Computed values

* K<sub>2</sub>Hg<sub>2</sub>SO<sub>3</sub>Cl<sub>4</sub> (P2<sub>1</sub>/m), neutral sulfur-on-mercury antisite (next to 2 Cl), cell size N<sub>atoms</sub> = 24: PBEsol+SOC (remark: doubtful: the moment doesn't fit the electron count, so bands are partly filled on this k-mesh) total spin moment per cell 1.497 μ_B, largest on-site spin moment 0.605 μ_B, maximum magnitude of the site-projected orbital moment 0.005 μ_B
* Ba<sub>3</sub>Sc<sub>2</sub>WO<sub>9</sub> (P-3m1), neutral missing barium atom (site 1 of 2), cell size N<sub>atoms</sub> = 30: r2SCAN+D3(BJ)-ATM total spin moment per cell 2 μ_B, largest on-site spin moment 0.405 μ_B
* CoAl<sub>11</sub> (P-3m1), nickel-on-cobalt substitution, substituted fraction x = 1/4: DFT (PBEsol) (remark: doubtful) total spin moment per cell 0.880 μ_B, largest on-site spin moment 0.370 μ_B
* MgCdSe<sub>2</sub> (P-4m2), bismuth-on-selenium substitution, substituted fraction x = 1/16: rMS-RPBEl total spin moment per cell 0.999 μ_B, largest on-site spin moment 0.264 μ_B
* Cr3Mn3O8 (C2/m), Ta substituting for Cr (site 1 of 2), 1 in 6: N12 (remark: not the ground state; doubtful: the moment doesn't fit the electron count, so bands are partly filled on this k-mesh) total spin moment per cell 44.05 μ_B, largest on-site spin moment 4.339 μ_B
* Ni<sub>2</sub>SiO<sub>4</sub> (Fd-3m), lithium-on-silicon substitution, substituted fraction x = 1/4: DFT (PBEsol) total spin moment per cell 13 μ_B, largest on-site spin moment 1.466 μ_B
* Li<sub>2</sub>CrO<sub>2</sub>F (P-3m1), neutral oxygen self-interstitial, cell size N<sub>atoms</sub> = 24: r2SCAN+rVV10 (remark: not the ground state) total spin moment per cell 12 μ_B, largest on-site spin moment 2.565 μ_B
* 21R-SiC (R3m), Mn substituting for Si (site 1 of 7), 3.57% Mn: r2SCAN meta-GGA total spin moment per cell 3 μ_B, largest on-site spin moment 2.827 μ_B
* Na<sub>2</sub>Li<sub>2</sub>RuO<sub>4</sub> (C2/m), lead-on-lithium substitution, substituted fraction x = 1/6: DFT (PBEsol) (remark: not the ground state) total spin moment per cell 5 μ_B, largest on-site spin moment 1.109 μ_B
* Ca<sub>3</sub>Co<sub>2</sub>O<sub>6</sub> (R-3c), magnesium-on-cobalt substitution (site 1 of 2), substituted fraction x = 1/8: r2SCAN meta-GGA total spin moment per cell 13 μ_B, largest on-site spin moment 2.942 μ_B
* K2NiF4-type Ba<sub>2</sub>ZrO<sub>4</sub>, silicon-on-oxygen substitution (next to 1 Zr), substituted fraction x = 1/20: r2SCAN+rVV10 total spin moment per cell 2 μ_B, largest on-site spin moment 0.925 μ_B
* Sr<sub>2</sub>HfSnO<sub>6</sub> (I4/m), indium-on-tin substitution, substituted fraction x = 1/4: r2SCAN meta-GGA total spin moment per cell 1.004 μ_B, largest on-site spin moment 0.097 μ_B
* SnAl<sub>2</sub>O<sub>4</sub> (Ama2), neutral copper at an interstitial site, cell size N<sub>atoms</sub> = 42: r2SCAN meta-GGA total spin moment per cell 1 μ_B, largest on-site spin moment 0.159 μ_B
* cubic MgO<sub>2</sub>, cobalt-on-magnesium substitution, substituted fraction x = 1/16: DFT (PBEsol) (remark: doubtful: two programs disagree under PBEsol) total spin moment per cell 3 μ_B, largest on-site spin moment 2.475 μ_B
* SrBiO<sub>3</sub> (R3), nitrogen-on-oxygen substitution (site 1 of 2), with 4.17% nitrogen: DFT (PBEsol) total spin moment per cell 0.999 μ_B, largest on-site spin moment 0.242 μ_B
* Cd<sub>5</sub>ZnSTe<sub>5</sub> (P3m1), indium-on-cadmium substitution (site 4 of 5), substituted fraction x = 1/15: optB88-vdW (remark: doubtful: the moment doesn't fit the electron count, so bands are partly filled on this k-mesh) total spin moment per cell 0.778 μ_B, largest on-site spin moment 0.231 μ_B